compound & symmetry & case & functional & remark & result \\
\hline
magnesium niobium oxide (Mg3Nb6O11) & P-3m1 & Gd_Nb, 1/12 substitution & SevenNet-l3i5 (machine-learned potential) & - & substitutional energy -0.61 eV \\
tantalum bismuth oxide (TaBi6O12) & R-3 & neutral He_i, cell size N_atoms = 38 & GGA-PBEsol & doubtful: the cells may differ in a second way, such as a distortion that only some of them made, so their differences needn't come from the stated change & mean density of states in a window of roughly ±0.4 eV centred on EF 0.104 states/eV per atom \\
Mn-Fe compound Mn3Fe & - & (0001) surface slab, ~12 Å thick ({0001} of the parent hexagonal lattice), outermost Fe replaced by Ni & HISS & - & mean density of states in a window of roughly ±0.2 eV centred on EF 0.586 states/eV per atom \\
Zr-Au-Sn compound Zr6AuSn & Pm-3 & neutral Sn_Au, cell size N_atoms = 32 & HSE & - & mean density of states in a window of roughly ±0.4 eV centred on EF 0.684 states/eV per atom \\
Fe-Zn-Ga compound Fe4ZnGa & C2/m & (110) face, 14.0 Å thick film & GGA-PBEsol & - & mean density of states in a window of roughly ±0.2 eV centred on EF 0.670 states/eV per atom \\
K3NbSe2Te2 & Fmm2 & - & optPBE-vdW & - & mh* (harmonic average over directions) 0.805 m_e \\
CdCl2-type CoCl2 & R-3m & sheet, 3 layers & GGA-PBEsol & - & net magnetic moment μ 1.00 μB/atom \\
zinc-blende aluminium arsenide & F-43m & Cu_Al, 1/16 substitution & HSE & doubtful & net spin magnetisation per cell 0.250 μ_B; max. atomic spin moment ms 0.035 μ_B \\
copper aluminum selenide(11-20) surface & R3m & 5.9 Å thick film & HSE & - & VBM depth below vacuum 5.75 eV \\
indium sulfide (In5S7) & C2/m & (110) face, 7.2 Å thick film & r2SCAN+SOC & - & computed band-gap energy 0.27 eV \\
La5PSb4 & I4/mmm & (100) surface, 9.0 Å film & GGA-PBEsol & - & mean density of states in a window of roughly ±0.2 eV centred on EF 0.306 states/eV per atom \\
ordered La2Ru2Al0.5Ga0.5 & C2 & - & r2SCAN+SOC & - & volume per atom 22.1 Å³ per atom \\